Simulation summary

Mg₃Ag₂Au (space group P3̄m1) was studied in DFT (r2SCAN), where its electrons per atom (filled shells, Ag 4d) equals 9.9, its band centre from the Fermi level (filled shells, Ag 4d) equals -5.41 eV, its electrons per atom (filled shells, Au 5d) equals 9.8 and its band centre from the Fermi level (filled shells, Au 5d) equals -5.06 eV.
Within DFT (r2SCAN), Sc₆SiP₂S₃ (space group C2/m) is found to have an electrons per atom (filled shells, Sc 3d) of 1.9, a band centre from the Fermi level (filled shells, Sc 3d) of -3.28 eV, an electrons per atom (filled shells, Si 3p) of 3.3, a band centre from the Fermi level (filled shells, Si 3p) of -2.08 eV, an electrons per atom (filled shells, P 3p) of 4.1 and a band centre from the Fermi level (filled shells, P 3p) of -3.45 eV.
Within DFT (r2SCAN), Ca₃Al₂O₆ (space group I4/mmm) is found to have an electrons per atom (filled shells, Al 3p) of 0.7, a band centre from the valence band top (filled shells, Al 3p) of -4.37 eV, an electrons per atom (filled shells, O 2p) of 5.3 and a band centre from the valence band top (filled shells, O 2p) of -2.87 eV.
Within r2SCAN+rVV10, Ba5Bi2OS (space group P4/mmm) is found to have an electrons per atom (filled shells, Ba 5p) of 5.9, a band centre from the valence band top (filled shells, Ba 5p) of -13.62 eV, an electrons per atom (filled shells, Bi 6s) of 1.8, a band centre from the valence band top (filled shells, Bi 6s) of -9.60 eV, an electrons per atom (filled shells, Bi 6p) of 4.8 and a band centre from the valence band top (filled shells, Bi 6p) of -1.12 eV.
SrLaAuTe₃ (space group Pnma) was studied in r2SCAN+rVV10, where its electrons per atom (filled shells, La 5d) equals 2.0, its electrons per atom (filled shells, La 4f) equals 0.2, its band centre from the valence band top (filled shells, La 4f) equals -1.33 eV, its electrons per atom (filled shells, Au 5d) equals 9.8, its band centre from the valence band top (filled shells, Au 5d) equals -4.02 eV and its electrons per atom (filled shells, Te 5s) equals 1.8.
Within r2SCAN+rVV10, C13H13N3O2S (space group P-1) is found to have an electrons per atom (filled shells, N 2p) of 3.6, a band centre from the valence band top (filled shells, N 2p) of -3.46 eV, an electrons per atom (filled shells, S 3p) of 3.9 and a band centre from the valence band top (filled shells, S 3p) of -2.46 eV.
Within DFT (r2SCAN), Zr₄W₃ (space group P6/mmm) is found to have an electrons per atom (filled shells, Zr 4d) of 3.1, a band centre from the Fermi level (filled shells, Zr 4d) of -1.43 eV, an electrons per atom (filled shells, W 5d) of 5.0 and a band centre from the Fermi level (filled shells, W 5d) of -2.01 eV.
C₈H₄BrN₂OTl (space group P2₁/c) was studied in r2SCAN+rVV10, where its electrons per atom (filled shells, Tl 6s) equals 1.9, its band centre from the valence band top (filled shells, Tl 6s) equals -3.20 eV, its electrons per atom (filled shells, Tl 6p) equals 0.6, its band centre from the valence band top (filled shells, Tl 6p) equals -3.25 eV, its electrons per atom (filled shells, C 2p) equals 2.6 and its band centre from the valence band top (filled shells, C 2p) equals -5.01 eV.
YbRe₃O₁₂ (space group P6₃/m) was studied in DFT (r2SCAN), where its electrons per atom (filled shells, O 2p) equals 4.7 and its band centre from the valence band top (filled shells, O 2p) equals -1.98 eV.
LaV2Fe9 (space group R-3m) was studied in DFT (r2SCAN), where its electrons per atom (filled shells, Fe 3d) equals 6.7 and its band centre from the Fermi level (filled shells, Fe 3d) equals -2.59 eV.
Within DFT (r2SCAN), La5Pt2Bi (space group I4/mcm) is found to have an electrons per atom (filled shells, Bi 6s) of 1.6, a band centre from the Fermi level (filled shells, Bi 6s) of -11.02 eV, an electrons per atom (filled shells, Bi 6p) of 3.7 and a band centre from the Fermi level (filled shells, Bi 6p) of -2.58 eV.
Within DFT (r2SCAN), CaNiAsH2 (space group P63/mmc) is found to have an electrons per atom (filled shells, Ni 3d) of 8.9, a band centre from the Fermi level (filled shells, Ni 3d) of -2.51 eV, an electrons per atom (filled shells, As 4s) of 1.7, a band centre from the Fermi level (filled shells, As 4s) of -11.26 eV, an electrons per atom (filled shells, As 4p) of 4.1 and a band centre from the Fermi level (filled shells, As 4p) of -3.18 eV.